Calculated properties

amorphous Ga-Zn mixed oxide with a molar Ga-to-Zn ratio of 1:1, Zn atom (bonded to 4 O; 3.21 Å from the defect) at interstitial H (charge -1; as a hydroxyl; nearest metals Zn at 2.4 Å, Zn at 2.4 Å, Zn at 2.6 Å, Zn at 2.7 Å and Zn at 3.2 Å)
functional: LAK on r²SCAN geometries
remark: such values missed their lab check; a learned potential made the glass; metals trap two of the electrons; includes a lasting rearrangement of the glass; the sign means little, as η is near 1
QCC C_Q for Zn-67: -7.8 MHz

C2H4 adsorbed on bare TiN(111), ending in Ti, coverage 1.08 per nm², intact
functional: vdW-DF2
remark: at best metastable, as a reacted form is lower in r2SCAN+rVV10
shortest C(adsorbate)-Ti(surface) bond length: 2.29 angstrom

InF3(01-12), reaction In* + 3 F* + 2 Hdmae(g) → In vacancy + InF(dmae)2(g) + 2 HF(g) (dmae = 2-dimethylaminoethoxide) at a top In atom (originally bonded to 6 F), 1.17 nm² cell
functional: rev-vdW-DF2//r²SCAN+rVV10
remark: r2SCAN+rVV10 missed its lab check on which materials etch
overall reaction energy per removed atom: 3.12 eV

α-Al2O3 (space group R-3c), C on Al's site next to La on Al's site, charge +2, spin 1/2, about C1 symmetry, nucleus: Al with 6 O at 1.80 to 1.98 Å, 1.85 Å from the atom with the most spin
functional: hybrid DFT (HSE06)
quadrupole coupling constant CQ(²⁷Al): -6.84 MHz
electric field gradient asymmetry parameter: 0.39
spin density integrated over the atom's Voronoi cell: -0.006 electrons
site-projected net spin of s character (PAW sphere): -0.003 electrons
p-orbital spin population in the atom's PAW sphere: -0.004 electrons

substitutional N on an O site with added H near the amorphous HfO₂/amorphous InGaZn₄O₇ interface, distance from interface 1 into the amorphous InGaZn₄O₇: 6.7 Å
functional: hybrid DFT (HSE06)
remark: one site in one model; includes a wider rearrangement of the stack; an unsure charge correction; its depth differs with its charge; the passivant doesn't stay bonded at the defect; not checked against measurements
binding energy relative to interstitial H 5.8 Å into amorphous InGaZn₄O₇, bound positive, Fermi level at the amorphous InGaZn₄O₇ valence band edge: 0.72 eV

V at the Σ9 (114)[1-10] symmetric tilt grain boundary in bcc Mo, substituting on the most open Mo site, one solute atom per 0.84 nm²
functional: DFT (r2SCAN)
remark: this method missed its lab check
E_seg vs. substitutional solute in bulk Mo (E_seg < 0: segregation favored): 0.36 eV

zinc-blende BAs, Ni_B defect, charge state +1, free-carrier scattering neglected
functional: PBEsol (partly with r²SCAN force constants) + T-matrix and Boltzmann transport
remark: the same calculation in r2SCAN missed its lab check on dopants that give free carriers; rough, as its electronic state depends on the k-points; the force constants are rough; sensitive to a small gap between the defect's levels
defect density required to reduce the lattice thermal conductivity by 10% at 300 K: 3.9e+17 cm^-3
defect density required to reduce the lattice thermal conductivity by 50% at 300 K: 4.1e+18 cm^-3

alpha-quartz SiO₂ (space group P3₂21), P_Si-V_Si associate, total spin moment of 1 μB in the -2 charge state and 0 μB in the -3 charge state, with a metastable structure in the -3 charge state
functional: DFT (r2SCAN)
remark: one charge is never the lowest (negative U); an unsure charge correction; such energies were too low in their lab check
vertical transition energy for radiative electron capture, initial charge state -2: 0.28 eV
Franck-Condon photoionization energy for electron release from charge -3: 3.20 eV
classical (Franck-Condon) emission energy for radiative hole capture at charge -3: 3.41 eV
vertical photoionisation energy for hole release from charge state -2: 6.33 eV

hexagonal La2O3 (space group P-3m1), Co on La's site, charge 0, spin 2, about Cs symmetry, nucleus: La with 7 O at 2.36 to 2.73 Å, 3.9 Å from the atom with the most spin, mean of 2 alike
functional: hybrid DFT (HSE06)
remark: hardly checked against measurements for such a metal; the isotropic part lacks core polarization
isotropic HFCC for lanthanum-139: 3.52 MHz
anisotropic HF constant b of ¹³⁹La (defined by A∥ = a + 2b): 0.80 MHz

the aqueous cleavage of the B-N bond of B(NH2)(OH)-NHB(NH2)2 (a cluster model of boron nitride) by HF with H3O⁺, 3 further explicit waters, etchant at 1 mol/L, its parts already together, associative path
functional: LC-ωPBE-D3(BJ)/SMD//B3LYP-D4
remark: this method missed its lab check; no saddle was found, so a constrained structure stands in for it
free energy at 25 °C of the third activated complex (cleavage of the B-N bond) with the separated reactants taken as zero: -13.5 kJ mol⁻¹

OsAl (space group Pm3̄m), In_Al defect
functional: PBEsol on r²SCAN geometries
remark: not checked against measurements
In impurity formation energy, referenced to bulk In and bulk Al: 2.47 eV

rutile TiO₂, Pt_Ti defect, spin state with total moment 0 μB for defect charge 0 and 1 μB for defect charge -1
functional: hybrid DFT (HSE06)
remark: depends on the cell's size; the host also self-traps holes; such barriers missed their lab check, and real ones can be far lower
classical hole-capture energy barrier from the crossing of the configuration-coordinate curves, initial charge -1: 1.12 eV